Simulation summary

## BaRuV2O8 in C2/m, No. 12
r2SCAN results
electrons per atom (filled shells, Ba 5p): 5.9
band centre from the valence band top (filled shells, Ba 5p): -12.03 eV
electrons per atom (filled shells, Ru 4d): 5.7
band centre from the valence band top (filled shells, Ru 4d): -4.10 eV
electrons per atom (filled shells, V 3d): 3.0
band centre from the valence band top (filled shells, V 3d): -4.69 eV

## CrMnRuGe in I-4m2
r2SCAN results
electrons per atom (filled shells, Cr 3d): 5.0
band centre from the Fermi level (filled shells, Cr 3d): -2.12 eV
electrons per atom (filled shells, Mn 3d): 5.6
band centre from the Fermi level (filled shells, Mn 3d): -2.96 eV
electrons per atom (filled shells, Ru 4d): 7.5
band centre from the Fermi level (filled shells, Ru 4d): -2.59 eV

## RbMnOSe in Pmmn, No. 59
r2SCAN results
electrons per atom (filled shells, Se 4p): 4.8
band centre from the Fermi level (filled shells, Se 4p): -2.46 eV

## FeAl2Si2 in C2/m, No. 12
r2SCAN results
electrons per atom (filled shells, Fe 3d): 7.3
band centre from the Fermi level (filled shells, Fe 3d): -1.92 eV
electrons per atom (filled shells, Al 3p): 2.0
band centre from the Fermi level (filled shells, Al 3p): -5.02 eV
electrons per atom (filled shells, Si 3p): 2.9
band centre from the Fermi level (filled shells, Si 3p): -4.56 eV

## CsPuAu2Sb2 in P-3m1, No. 164
r2SCAN+rVV10 results
electrons per atom (filled shells, Cs 5p): 6.0
band centre from the Fermi level (filled shells, Cs 5p): -9.48 eV
electrons per atom (filled shells, Pu 6d): 2.3
electrons per atom (filled shells, Pu 5f): 5.4
band centre from the Fermi level (filled shells, Pu 5f): -1.22 eV
electrons per atom (filled shells, Au 5d): 9.6

## Ba2Mg6RhZn in R-3m, No. 166
r2SCAN results
electrons per atom (filled shells, Ba 5p): 6.0
band centre from the Fermi level (filled shells, Ba 5p): -14.29 eV
electrons per atom (filled shells, Rh 4d): 9.1
band centre from the Fermi level (filled shells, Rh 4d): -2.17 eV
electrons per atom (filled shells, Zn 3d): 10
band centre from the Fermi level (filled shells, Zn 3d): -7.30 eV

## Sr3CuN2 in C2/c
r2SCAN results
electrons per atom (filled shells, Cu 3d): 9.5
band centre from the valence band top (filled shells, Cu 3d): -3.31 eV
electrons per atom (filled shells, N 2p): 4.7
band centre from the valence band top (filled shells, N 2p): -2.50 eV

## IrMoTe4 in P1, No. 1
r2SCAN+rVV10 results
electrons per atom (filled shells, Te 5p): 4.1
band centre from the valence band top (filled shells, Te 5p): -3.64 eV

## K2AgCoF6 in C2/m
r2SCAN+U results
electrons per atom (filled shells, K 3p): 6.0
band centre from the valence band top (filled shells, K 3p): -12.12 eV
electrons per atom (filled shells, Ag 4d): 9.9
band centre from the valence band top (filled shells, Ag 4d): -1.23 eV
electrons per atom (filled shells, Co 3d): 6.7
band centre from the valence band top (filled shells, Co 3d): -5.66 eV

## Na3Pa2NpN6 in C2/m, No. 12
r2SCAN results
electrons per atom (filled shells, Pa 6d): 1.9
band centre from the valence band top (filled shells, Pa 6d): -3.25 eV
electrons per atom (filled shells, Pa 5f): 1.6
band centre from the valence band top (filled shells, Pa 5f): -2.01 eV
electrons per atom (filled shells, Np 6d): 1.8
band centre from the valence band top (filled shells, Np 6d): -3.22 eV

## Na3NpSb2Te6 in C2/m, No. 12
r2SCAN+rVV10 results
electrons per atom (filled shells, Np 6d): 2.0
electrons per atom (filled shells, Np 5f): 4.2
band centre from the valence band top (filled shells, Np 5f): -0.40 eV
electrons per atom (filled shells, Sb 5s): 2.0
band centre from the valence band top (filled shells, Sb 5s): -8.53 eV
electrons per atom (filled shells, Sb 5p): 2.6

## Ag3Mg4F12 in Im-3, No. 204
r2SCAN results
electrons per atom (filled shells, Ag 4d): 9.7

## PaPuBr6 in C2/m, No. 12
r2SCAN+rVV10 results
electrons per atom (filled shells, Br 4p): 5.2
band centre from the Fermi level (filled shells, Br 4p): -4.49 eV

## LaCeCd2As2O2 in P4mm, No. 99
r2SCAN results
electrons per atom (filled shells, La 5d): 1.3
band centre from the valence band top (filled shells, La 5d): -4.63 eV
electrons per atom (filled shells, La 4f): 0.2
band centre from the valence band top (filled shells, La 4f): -3.71 eV
electrons per atom (filled shells, Ce 5d): 1.3
band centre from the valence band top (filled shells, Ce 5d): -4.64 eV

## La4S3 in R-3m, No. 166
r2SCAN+rVV10 results
electrons per atom (filled shells, La 5d): 2.1
band centre from the Fermi level (filled shells, La 5d): -2.64 eV
electrons per atom (filled shells, La 4f): 0.2
band centre from the Fermi level (filled shells, La 4f): -2.35 eV
electrons per atom (filled shells, S 3p): 4.4
band centre from the Fermi level (filled shells, S 3p): -4.65 eV

## CoNi2Pd3 in Pmmn, No. 59
r2SCAN results
electrons per atom (filled shells, Co 3d): 7.6
band centre from the Fermi level (filled shells, Co 3d): -2.86 eV
electrons per atom (filled shells, Ni 3d): 8.7
band centre from the Fermi level (filled shells, Ni 3d): -2.13 eV
electrons per atom (filled shells, Pd 4d): 9.3
band centre from the Fermi level (filled shells, Pd 4d): -3.29 eV